Computed values

We ran MACE-MPA-0 (machine-learned potential) on Au2Bi3 in P63/mmc and found that its shear modulus (Hill average) is 10.26 GPa, its Young's modulus (Hill average) is 29.15 GPa, its elastic constant C11 is 74.36 GPa, its elastic constant C12 is 57.30 GPa, its elastic constant C13 is 55.78 GPa and its elastic constant C33 is 67.28 GPa.

We ran DFT (r2SCAN) on a neutral In antisite on the Ir site in Ba3 In4 Ir4 in I-42m (33-atom cell) and found that its density of states within about 0.4 eV of the Fermi level is 0.612 states/eV per atom.

We ran DFT (r2SCAN) on Pb substituting for Bi in As1 Bi1 Zr2 in P6_3/mmc (1 in 8) and found that its substitution energy is 0.65 eV.

We ran DFT (PBEsol) on ordered Ta0.75Nb0.25Co2Al in Pm-3m and found that its energy of formation is -0.47 eV/atom.